Simulation summary

Q: What does HSE06+D3(BJ)//r2SCAN+rVV10 give for a 6-atom Rh cluster on Si(111), with one CH3 on each top Si atom (lowest form found, unreacted with the surface) (remark: the same calculation in r2SCAN+rVV10 missed its lab check; may include a change of the surface itself; rests on an intact structure that is metastable against reacting with the surface)?
A: The E$_{b}$ = (E$_{slab}$ + n E$_{atom}$ − E$_{cluster}$/slab)/n is 2.66 eV and the energy required to break up into separate 4- and 2-atom clusters on the surface is 3.73 eV.